At the r²SCAN+rVV10 level, B1 NdSb(100) on cubic PbTiO₃(100) shows a shortest film–substrate distance of 2.43 Å and an interface dipole of 0.00489 eV. At the r²SCAN+rVV10 level, cubic MgAu(110) on rhombohedral InF₃(101̄4), lattice match 4 shows a shortest film–substrate distance of 1.87 Å and an interface dipole of -1.97 eV.